Computed values

intermetallic TmMgSn (I4/mmm, #139)
functional: r2SCAN
heat of formation: -0.62 eV atom⁻¹

BaIrSnGe (P4/nmm)
functional: r2SCAN
absorption cross section per unit volume of a small sphere in water from 400 to 700 nm: 21 μm²/μm³
absorption cross section per unit volume of a small sphere in water from 700 to 1350 nm: 5.9 μm²/μm³

K3Sr3AlP4 (P63mc)
functional: r2SCAN+rVV10
average QTAIM atomic volume of K: 23.3 Å3
average QTAIM atomic volume of Sr: 21.0 Å3
average QTAIM atomic volume of Al: 6.6 Å3
average QTAIM atomic volume of P: 42.8 Å3

rubidium cadmium iron bromide RbCdFeBr5 (C2/c, #15)
functional: r2SCAN+U+rVV10
number of 4p electrons per bromine atom in filled states: 5.6
Br 4p-band center vs. VBM (occupied states): -1.88 eV

silver mercury technetium fluoride AgHg2TcF6 (P2/m, #10)
functional: r2SCAN
shortest Tc–F bond length: 1.92 Å
shortest Ag–F bond length: 2.34 Å
shortest Hg–F bond length: 2.69 Å

intermetallic CrRh4Zn3 (P4/mmm, #123)
functional: r2SCAN
shortest Cr–Rh bond length: 2.58 Å
shortest Rh–Zn bond length: 2.58 Å

AgZnIn4 (P4/mmm)
functional: r2SCAN
volume: 23.6 Å³/atom

calcium titanium ruthenium oxide Ca2TiRuO6 (P21/c, #14)
functional: r2SCAN
shortest Ti–O bond length: 1.95 Å
shortest Ru–O bond length: 1.98 Å
shortest Ca–O bond length: 2.34 Å

hafnium platinum silicide HfPt5Si (P4/mmm, #123)
functional: r2SCAN
N_5d(E_F) of Hf in states/(eV·Hf atom): 0.072
N_5d(E_F) of Pt in states/(eV·Pt atom): 0.090
N_3p(E_F) of Si in states/(eV·Si atom): 0.14

barium magnesium nickel fluoride BaMgNiF6 (P-31c, #163)
functional: HSE06
theoretical bandgap: 6.57 eV

actinium nickel aluminum oxide Ac3Ni2AlO9 (P-3m1, #164)
functional: r2SCAN+U
shortest Al–O bond length: 1.91 Å
shortest Ni–O bond length: 1.96 Å
shortest Ac–O bond length: 2.75 Å

LaMg2AuSn (I4mm)
functional: r2SCAN
principal component of the electric field gradient at the lanthanum site: 9.32 ×10²¹ V/m²
(V_xx − V_yy)/V_zz at the La site: 0.00
size of the La NMR quadrupolar coupling C_Q: 46.4 MHz
highest La NQR frequency: 9.94 MHz
principal component of the electric field gradient at the magnesium site: 0.94 ×10²¹ V/m²
(V_xx − V_yy)/V_zz at the Mg site: 0.00

intermetallic Tb2Co2Al (Immm, #71)
functional: r2SCAN
remark: 4f levels left out
theoretical bandgap: 0.00 eV

intermetallic Cs2CaCdBi2 (P-4m2, #115)
functional: r2SCAN+rVV10
energy above the hull (EAH): 0.0 meV per atom
E_coh: 2.42 eV atom⁻¹
mass per unit volume: 5.74 g/cm³
formation energy with SOC: -0.712 eV atom⁻¹

intermetallic TaMn2Co3 (Cmmm, #65)
functional: r2SCAN
net spin moment: 1.67 Bohr magnetons per atom

potassium bismuth zinc chloride KBiZn2Cl8 (R-3, #148)
functional: r2SCAN+rVV10
electron mass m* in the basal (ab) plane: 0.81 m₀
electron effective mass m_e* along the c direction: 3.7 m₀